First-principles data

Calculations on a neutral Zr vacancy (V_Zr) (site 3 of 3) in Zr3HfO8 [#8] (simulation box of 36 atoms) with PBEsol yield a M_tot per cell of 4 μB and a maximum spin magnetic moment on a single atom of 0.724 μB.